Computed values

| Crystal | Space group | Method | Result |
|---|---|---|---|
| BaSe2 | I4/mmm, No. 139 | r2SCAN with spin–orbit coupling | valence-band spin splitting 0.00 meV; VB spin-splitting coefficient α 0.00 eV Å; conduction band spin-splitting energy 0.00 meV; conduction-band spin-splitting constant α 0.00 eV Å |
| Sr2Ag3Sn5 | Ibam, No. 72 | DFT-r2SCAN | unscreened plasma frequency 3.42 eV; RMS Fermi velocity 7.20 ×10⁵ m/s; ρλ 33.2 ×10⁻¹⁶ Ω m²; minimum plasma frequency 1.65 eV; max. plasma freq. 4.84 eV; ρ × λ (best axis) 17.6 ×10⁻¹⁶ Ω m² |
| Ta15Ru | Pm-3m, No. 221 | DFT-r2SCAN | single-crystal elastic constant C11 289 GPa; single-crystal elastic constant C12 172 GPa; single-crystal elastic constant C44 59.7 GPa |
| Ni2CoTeO6 | R3, No. 146 | r2SCAN+U | n(Ni 3d) per atom summed over filled states 8.2; normalized first moment of the occupied Ni 3d projected density of states about the VBM -2.69 eV; n(Co 3d) per atom summed over filled states 7.2; normalized first moment of the occupied Co 3d projected density of states about the VBM -2.49 eV; n(Te 5s) per atom summed over filled states 0.7; normalized first moment of the occupied Te 5s projected density of states about the VBM -10.21 eV |
| Tl3BiSc2S6 | C2/m, No. 12 | DFT-r2SCAN | principal EFG component Vzz at the Bi site -5.38 ×10²¹ V/m²; quadrupole asymmetry parameter for bismuth 0.35; magnitude of the Bi quadrupole coupling constant 54.9 MHz; highest-frequency Bi NQR line 9.05 MHz; principal EFG component Vzz at the Sc site 0.48 ×10²¹ V/m²; quadrupole asymmetry parameter for scandium 0.37 |
| Mg2AuAl3 | P63/mmc, No. 194 | DFT-r2SCAN | average Bader charge of Mg 1.57 e; average Bader charge of Au -3.59 e; average Bader charge of Al 0.15 e |
| La3BiSe2 | P-3m1 | r2SCAN+rVV10 | rigidity modulus 35.0 GPa; Young's modulus E 89.4 GPa; Poisson coefficient 0.28; ρ 7.06 g/cm³; bulk modulus B 66.9 GPa; universal elastic anisotropy index 2.3 |
| C10H22Cl2CuN2O8S2 | P-1, No. 2 | DFT-HSE06 | calculated band gap 2.65 eV |
| LiErS2 | R-3m, No. 166 | DFT-r2SCAN | electron effective mass for density of states calculations 1.2 m_e; conduction band effective density of states Nc at 300 K 3.3e+19 cm^-3; splitting between the lowest and second-lowest conduction bands 2.92 eV; hole effective mass mh* 0.95 m_e; hole density-of-states effective mass 2.8 m_e; VB effective density of states at 300 K 1.2e+20 cm^-3 |
| Ti2PdPtSn2 | Pm, No. 6 | DFT-r2SCAN | average Bader charge of Ti 1.51 e; average Bader charge of Pd -1.48 e; average Bader charge of Pt -1.89 e; average Bader charge of Sn 0.18 e |
| Ba2CaAu3Sn4 | P-4m2, No. 115 | DFT-r2SCAN | lightness (L*) 76; colour parameter a* 2; b* (CIELAB color) 3; C* (CIELAB color) 3 |
| C4H20Cl4CoN2O4 | P-1, No. 2 | r2SCAN+U+rVV10 | opposite-spin valence band edge below the VBM 0.02 eV; opposite-spin CBM relative to the overall CBM 1.45 eV |